Simulation summary

transition-state theory on rev-vdW-DF2//r2SCAN+rVV10 (no better than guessing on published processes) run on TiN(111), with a full layer of NH in the places of the next N versus amorphous HfO2 with 6.7 OH per nm², initial uptake of tetrakis(dimethylamido)hafnium with no inhibitor, precursor at 10 Pa (remark: this method missed its lab check on sticking probabilities; first steps on ideal surfaces, not a film's selectivity; one patch of a glass that a learned potential made; this approach missed its lab check on selectivity) finished: log10 of the uptake rate on NH-covered TiN over that on HfO2 (150 °C) = -10.4, log10 of the uptake rate on NH-covered TiN over that on HfO2 (250 °C) = -10.1, log10 of the uptake rate on NH-covered TiN over that on HfO2 (350 °C) = -9.7